trigonal AlGa5N2As4 (P3m1) / DFT-PBEsol / formation energy per atom: -0.1 eV per atom
tetragonal CrVMoNbC2 (P4mm) / SevenNet-0 (machine-learned potential) / mean atomic volume: 11 Å^3/atom
TiSiO4 (Cmmm) / BLYP / lowest zone-center optical phonon frequency (negative if imaginary): 65.36 cm⁻¹
tetragonal CuNiTi4 (P4/mmm) / hybrid DFT (HSE06) / mean atomic volume: 15 Å^3/atom
chalcopyrite MgGeP2, (100)-plane biaxial strain: +2%, cell clamped out of plane / DFT (LDA) / E(ε) − E(0): 7.998 meV/atom / avg. in-plane stress (+ = tension): 2.909 GPa
tetragonal Ga3AlMn4La2C2 (I4mm) / PBEsol+DMFT / largest long-lived d-shell local moment in the paramagnetic state: 1.690 Bohr magnetons / largest instantaneous d-shell magnetic moment: 2.539 Bohr magnetons / quasiparticle mass renormalisation: 3.646
triclinic Cu2SrSiSSe3 (P1) / MACE-MPA-0 (machine-learned potential) / Voigt–Reuss–Hill shear modulus: 16.98 GPa / E_Hill: 44.21 GPa / ν_VRH: 0.302 / polycrystalline longitudinal sound velocity: 3.586 km/s / isotropic aggregate VS: 1.910 km/s / Debye temperature derived from elastic moduli: 224.0 K
tetragonal AlCuBaSi2 (I-4m2), uniaxially strained by +1.6% along [001], zero transverse strain / DFT-PBEsol (remark: without LO-TO splitting) / highest optical phonon frequency at Γ: 347 cm⁻¹
rhombohedral HgCd2Mg2Te5 (R3m), P = 3 GPa / DFT-PBEsol / lowest zone-center optical phonon frequency (negative if imaginary): 14.60 cm⁻¹
Ga3Al2Sb5 (Imm2) / DFT-PBEsol (remark: without LO-TO splitting) / highest optical phonon frequency at Γ: 315 cm⁻¹
rhombohedral Sn4Cu2Bi (R-3m) / SevenNet-0 (machine-learned potential) / mean atomic volume: 25 Å^3/atom
tetragonal Al4GaP5 (I-4), (110) plane strained biaxially by +1% / GFN1-xTB (tight binding) / E(ε) − E(0): 1.565 meV/atom / avg. in-plane stress (+ = tension): 1.163 GPa
tetragonal GaSc3N4 (I4/mmm) / DFT-PBEsol / mean atomic volume: 11 Å^3/atom
LaCu (P63/mmc), on the lattice of LaIr / rSCAN / electronic DOS in a window of about ±0.2 eV centered on the Fermi energy: 1.280 states/eV per atom
LaCdAsO (P4/nmm) / DFT (r2SCAN) / formation energy per atom: -2.0 eV per atom
chalcopyrite AgAlS2 (I-42d), -1% uniaxial strain along [001] / DD-PBE0 / theoretical band gap: 3.4 eV [experimental value: unstrained AgAlS2 (chalcopyrite, I-42d): band gap 3.13 eV]
monoclinic Sn5GeSe6 (C2/m) / PET-MAD-S 1.6 (machine-learned potential) / mean atomic volume: 27 Å^3/atom
Sc3CoCu2 (P2/m) / hybrid DFT (HSE06) / net magnetization: 0.0 μB/atom
LuScTa2O8 (I-4m2) / mBJ / hole eff. mass (directional harmonic avg.): 2.012 m_0
rhombohedral Zn4Hg2S5Se (R3m), (0001) plane strained biaxially by +2% / DFT (LDA) / mean atomic volume: 22 Å^3/atom
cubic W2Nb (Fd-3m) / DFT-PBEsol (remark: doubtful: two programs disagree under PBEsol) / e-ph coupling constant: 1.304
CoNi3Al2 (P2/m) / DFT (r2SCAN) / formation energy per atom: -0.4 eV per atom
Zn2Ga2O5 (R3m), +1.5% biaxial strain in the (10-10) plane / DFT-PBEsol / theoretical band gap: 1.0 eV
trigonal Ga2InN2As (P3m1), (10-10) plane strained biaxially by +2.4% / DFT-PBEsol / mean atomic volume: 17 Å^3/atom
orthorhombic Zn3BeSeTe2S (Pmm2) / DFT (r2SCAN) / mean atomic volume: 23 Å^3/atom
tetragonal PdTa2 (I4/mmm) / DFT (LDA) / electronic DOS in a window of about ±0.2 eV centered on the Fermi energy: 0.874 states/eV per atom / average vF: 3.988 10⁵ m/s
trigonal TiSnSe2Te2 (P3m1) / rVV10 / lowest zone-center optical phonon frequency (negative if imaginary): 18.97 cm⁻¹
cubic WLuF6 (Fm-3m) / vdW-DF-cx / electronic DOS in a window of about ±0.2 eV centered on the Fermi energy: 1.657 states/eV per atom
Mg4Pd2SnGe (P-6m2) / DFT-PBEsol (remark: without LO-TO splitting) / highest optical phonon frequency at Γ: 303 cm⁻¹
tetragonal AuCuTi (I4mm) / DFT (r2SCAN) / formation energy per atom: -0.3 eV per atom
tetragonal HgMg2N2 (I4/mmm) / rev-vdW-DF2 (remark: doubtful: it includes the strain energy of another functional's geometry) / formation energy per atom: -0.4 eV per atom
Cd3Hg2Se5 (I-4m2), +1% uniaxial strain along [100] / MACE-MPA-0+D3(BJ) (machine-learned potential) / E(ε) − E(0): 0.271 meV/atom / σ (uniaxial, tension positive): 0.292 GPa